Calculated properties

| crystal | space group | method | plasma frequency [eV] | rms Fermi velocity [×10⁵ m/s] | resistivity times mean free path [×10⁻¹⁶ Ω m²] | lowest plasma frequency [eV] | highest plasma frequency [eV] | resistivity times mean free path along best axis [×10⁻¹⁶ Ω m²] |
|---|---|---|---|---|---|---|---|---|
| PuCoC2 | Amm2 | DFT (r2SCAN) | 0.86 | 1.14 | 84.6 | 0.54 | 1.08 | 54.1 |